Computed values

Q: What does HSE give for the tetragonal Pt₅Fe(110) surface (space group P4/mmm) (film 3.9 angstroms in thickness)?
A: The calculated Eg is 0.00 eV.

Q: What does BLYP give for orthorhombic AgScSrSSe₂ (space group Cmcm)?
A: The enthalpy of formation is -1.55 eV/atom.

Q: What does GGA-PBEsol give for monoclinic Ga₂Ge₂O₇ (space group C2/m)?
A: The enthalpy of formation is -1.75 eV/atom.

Task: estimate the GGA-PBEsol result for neutral antisite rhodium on the magnesium sublattice (Rh_Mg) in tetragonal Zn₂Rh₄HfMg (space group P4/mmm) (supercell of 32 atoms).
Answer: mean density of states in a window of roughly ±0.4 eV centred on EF 0.526 states/eV per atom

Task: estimate the WC result for the tetragonal ScGeO(100) surface (space group P4/nmm) (film 7.4 angstroms in thickness) (remark: doubtful: it includes the strain energy of another functional's geometry).
Answer: γ_surf 1.20 J m⁻²

Task: estimate the HISS result for tetragonal In₃NP₂ (space group I4̄m2).
Answer: calculated max. energy gap near EF 0.754 eV and calculated E_LUMO − E_HOMO 0.754 eV

Task: estimate the GGA-PBEsol result for Li2SiS3 (space group Cmc21).
Answer: electron effective mass m* 0.56 m_e

Task: estimate the CAM-B3LYP result for orthorhombic Li₄OBr₂ (space group Fmmm).
Answer: calculated Eg 9.21 eV

Task: estimate the optB88-vdW result for the (110) surface of FeIr2Rh (space group Pmm2) (4.3 Å film) (remark: not the ground state).
Answer: mean density of states in a window of roughly ±0.2 eV centred on EF 1.336 states/eV per atom, DOS spin polarization near EF 4.25 % and largest atomic spin magnetic moment 2.801 μ_B

Q: What does SCAN give for cotunnite hafnium(IV) oxide (space group Pnma)?
A: The calculated max. energy gap near EF is 3.847 eV and the calculated E_LUMO − E_HOMO is 3.847 eV.
When HfO2 (monoclinic, P21/c) is measured, the band gap is 6.0 eV (approximate).

Task: estimate the GGA-PBEsol result for the rhombohedral AlGaIrCa(112̄0) surface (space group R3m) (film 8.5 angstroms in thickness).
Answer: mean density of states in a window of roughly ±0.2 eV centred on EF 0.712 states/eV per atom

Q: What does GGA-PBEsol give for the monoclinic AuKCl₂(010) surface (space group C2/m) (film 14.8 angstroms in thickness)?
A: The γ_surf is 0.10 J m⁻².